DFT results

Task: estimate the PBE result for a NiPtTe2(11-20) slab (R3m, No. 160) (5.8 Å film) (remark: doubtful: it includes the strain energy of another functional's geometry).
Answer: surface energy 0.4 J/m2

Q: What does PBEsol give for Zr substituting for Y in elpasolite Rb2NaYF6 (Fm-3m) (1 in 4) (remark: doubtful: it includes the strain energy of another functional's geometry)?
A: The substitution energy is 3.1 eV.

Q: What does WC give for Nb2CuAl (Pmmm) (under +1% of biaxial strain in the (001) plane ({100} on the underlying tetragonal axes))?
A: The density of states within about 0.4 eV of the Fermi level is 0.645 states/eV per atom.

Q: What does HSE06 give for an ordered CdS0.5Se0.5(11-20) slab (R3m, No. 160) (8.6 Å film)?
A: The calculated band gap is 2.4 eV.

Q: What does PBEsol give for N4Sc3Ti (Pm-3m, No. 221)?
A: The lattice constant a is 4.392 Å.

Q: What does PBEsol give for ZrTi4N5 (I4/m)?
A: The lattice constant a is 6.772 Å, the lattice constant c is 4.297 Å, the density is 5.944 g/cm³, the mean distance to the nearest neighbour is 2.083 Å and the shortest distance between two atoms is 2.067 Å.

Task: estimate the r2SCAN result for a 1T-RhTe2(10-10) slab (10.2 Å film).
Answer: work function 4.9 eV

Q: What does r2SCAN give for the (010) surface of Pt2GeSi (P21/m) (5.5 Å film)?
A: The density of states within about 0.2 eV of the Fermi level is 0.436 states/eV per atom.

Task: estimate the PET-MAD-S 1.6 (machine-learned potential) result for Mg substituting for Ag in LaAg2 (Imma) (1 in 16).
Answer: substitution energy 0.2 eV

Q: What does RPBE give for Co9NbTaW (R3m, No. 160)?
A: The density of states within about 0.4 eV of the Fermi level is 0.933 states/eV per atom.

Q: What does PW91 give for AlCZr2 MAX phase (P63/mmc, No. 194)?
A: The density of states within about 0.4 eV of the Fermi level is 0.404 states/eV per atom.

Q: What does MACE-MPA-0 (machine-learned potential) give for P2S13Zn15 (Cm, No. 8) (middle pair)?
A: The interaction energy of the pair (negative for attraction) is 0.019 eV.

Task: estimate the PBE result for Cs2Pt3S2Se2 (Fmm2, No. 42) (remark: doubtful: it includes the strain energy of another functional's geometry).
Answer: formation energy -0.7 eV/atom

Q: What does PBE give for neutral V_W in Mo2NbW (Cmm2, No. 35) (36-atom cell)?
A: The mean outward shift of the defect site's first shell of neighbours is -0.017 Å and the largest shift of a host atom is 0.054 Å.

Task: estimate the PBEsol result for Si_Ga (next to 6 Gd and 3 Mg) in GaGdMg (P-62m, No. 189) (11.1% Si) (remark: doubtful).
Answer: density of states within about 0.4 eV of the Fermi level 0.652 states/eV per atom and spin polarisation near the Fermi level -34.93 %

Q: What does HSE06@PBE give for an AlLiO2(001) slab (P41212, No. 92) (9.4 Å film)?
A: The calculated band gap is 5.5 eV.

Task: estimate the MACE-MPA-0 (machine-learned potential) result for C2MoTa (P-6m2, No. 187).
Answer: bulk modulus 361 GPa

Q: What does rev-vdW-DF2 give for a sheet of ordered GaSe0.5S0.5?
A: The calculated widest gap near the Fermi level is 1.936 eV and the calculated gap between filled and empty levels is 1.936 eV.

Q: What does revPBE give for a dhcp La(0001) slab (P63/mmc, No. 194) (6.1 Å film) (remark: doubtful: it includes the strain energy of another functional's geometry)?
A: The surface energy is 0.6 J/m2.

Q: What does PET-MAD-S 1.6 (machine-learned potential) give for TiTaNbC3 (P3m1)?
A: The bulk modulus is 237 GPa.

Q: What does LDA give for a CaSn(010) slab (Cmcm, No. 63) (5.6 Å film)?
A: The density of states within about 0.2 eV of the Fermi level is 0.435 states/eV per atom.

Task: estimate the LDA result for P_Si in CGe2Si (R3m, No. 160) (1 in 7).
Answer: lattice constant a 3.536 Å, lattice constant c 17.80 Å, mean distance from the doped site to its 4 nearest neighbours 2.302 Å and change in volume per atom -0.144 %

Q: What does r2SCAN give for neutral V_Mo in MoSi4Ti (P2/c, No. 13) (24-atom cell)?
A: The density of states within about 0.4 eV of the Fermi level is 0.333 states/eV per atom.

Task: estimate the PBEsol result for Bi2O6Zn (Pmn21, No. 31).
Answer: shear modulus (Hill average) 43.06 GPa, Young's modulus (Hill average) 111.2 GPa, Poisson's ratio (Hill average) 0.291, longitudinal speed of sound in a polycrystal 4.274 km/s, transverse speed of sound in a polycrystal 2.319 km/s and elastic Debye temperature 324.8 K